## Fe2Rh5Zn (I4/mmm, no. 139)
DFT-r2SCAN results
Fe–Rh nearest-neighbor distance: 2.56 Å
Rh–Rh nearest-neighbor distance: 2.70 Å
Rh–Zn nearest-neighbor distance: 2.70 Å

## Hf2Co2Sn (Cmmm), 119Sn Mössbauer spectrum
DFT-r2SCAN results
chemical isomer shift of tin relative to SnO2 or CaSnO3: 1.75 mm/s
QS(Sn): 1.97 mm/s
electric field gradient (EFG) Vzz at tin nuclei: -22.2 ×10²¹ V/m²
η of the EFG at Sn: 0.66

## Na2GaAlSe4 (I-4)
DFT-r2SCAN results
r²SCAN bandgap excluding SOC: 2.86 eV

## C29H32N4O4 (I-4, no. 82)
r²SCAN+rVV10 shifted to the HSE06 gap results
static index of refraction (electronic only): 1.74
ε∞: 3.02
refractive index at 589 nm: 1.79
Δn(λ → ∞): 0.087
double refraction for 589 nm light: 0.100
Vd: 19